{"compound": "rutile NbO2", "method": "GGA-PBEsol", "density of states within about 0.2 eV of the Fermi level [states/eV per atom]": 0.498, "shear modulus (Hill average) [GPa]": 99.96, "Young's modulus (Hill average) [GPa]": 265.2, "energy relative to the I41/a structure [meV/atom]": 21.89, "Poisson's ratio (Hill average)": 0.326, "longitudinal speed of sound in a polycrystal [km/s]": 8.085, "experimental value": "NbO2 (tetragonal, I41/a): shear modulus = 97.19 GPa (296 K, Hill average from single-crystal constants, ultrasonic pulse), Poisson's ratio = 0.319 (296 K, Hill average from single-crystal constants, ultrasonic pulse), longitudinal speed of sound = 7.832 km/s (296 K, Hill average from single-crystal constants, ultrasonic pulse)"}
{"compound": "Ir3Re", "space_group": "P6_3/mmc, #194", "method": "GGA-PBEsol", "remark": "doubtful", "density of states within about 0.2 eV of the Fermi level [states/eV per atom]": 0.783}
{"compound": "PdCr3", "space_group": "Pm-3n, #223", "method": "GGA-PBEsol", "remark": "doubtful", "density of states within about 0.2 eV of the Fermi level [states/eV per atom]": 1.446}
{"compound": "Ga2CuPdCa", "space_group": "I-4m2, #119", "system": "at 7.5 GPa", "method": "r²SCAN", "density of states within about 0.2 eV of the Fermi level [states/eV per atom]": 0.472}
{"compound": "MoTiN2", "space_group": "P4/mmm, #123", "method": "optB88-vdW", "density of states within about 0.2 eV of the Fermi level [states/eV per atom]": 0.617, "mean Fermi velocity [10⁵ m/s]": 5.087}
{"compound": "InNbZrC", "space_group": "P-3m1, #164", "method": "r2SCAN+SOC", "density of states within about 0.2 eV of the Fermi level [states/eV per atom]": 0.308}
{"compound": "Pt5ScAs", "space_group": "P4/mmm, #123", "system": "on the lattice of YPt5As", "method": "OFR2", "density of states within about 0.2 eV of the Fermi level [states/eV per atom]": 0.239}
{"compound": "Ga3Li", "space_group": "Cmmm, #65", "system": "on the lattice of ZnGa3", "method": "r2SCAN-L", "density of states within about 0.2 eV of the Fermi level [states/eV per atom]": 0.334, "mean Fermi velocity [10⁵ m/s]": 11.65}
{"compound": "SnAg4Sb", "space_group": "P4mm, #99", "method": "r²SCAN", "density of states within about 0.2 eV of the Fermi level [states/eV per atom]": 0.282, "shear modulus (Hill average) [GPa]": 15.15, "Young's modulus (Hill average) [GPa]": 42.71, "elastic constant C11 [GPa]": 100.5, "elastic constant C12 [GPa]": 61.75, "elastic constant C13 [GPa]": 64.04}
{"compound": "HfVMo2N2", "space_group": "Amm2", "system": "on the lattice of TiVMo2N2", "method": "HSE", "density of states within about 0.2 eV of the Fermi level [states/eV per atom]": 0.414}
{"compound": "Al5CuRu4", "space_group": "P4/mmm, #123", "method": "TASK", "density of states within about 0.2 eV of the Fermi level [states/eV per atom]": 0.547}
{"compound": "PbCuSc", "space_group": "P-62m, #189", "method": "r2SCAN+rVV10", "density of states within about 0.2 eV of the Fermi level [states/eV per atom]": 0.178}